Computed values

r2SCAN predicts that a Si vacancy with added 2 H near the interface of HfSiO4 on Si(001) (3.1 Å inside the Si from interface 1, where its top (001) surface meets HfSiO4) (remark: one site in one model; includes a wider rearrangement of the stack; the defect moves or rebonds away from this site; not checked against measurements) has a binding energy (positive if bound) relative to 2 separate atoms of interstitial H 7.9 Å into the Si (Fermi level at the VBM of Si) of 2.54 eV, a binding energy (positive if bound) relative to 2 separate atoms of interstitial H 7.9 Å into the Si (Fermi level at mid-gap of Si) of 3.30 eV and a binding energy (positive if bound) relative to 2 separate atoms of interstitial H 7.9 Å into the Si (Fermi level at the CBM of Si) of 3.24 eV.